Simulation summary

rev-vdW-DF2 gives atomic P on the Al-terminated θ-CuAl2(001) surface (1.4 P atoms/nm², most stable site) a maximum displacement of the host atoms of 0.57 Å and a deformation energy E_def of the host lattice of 0.29 eV.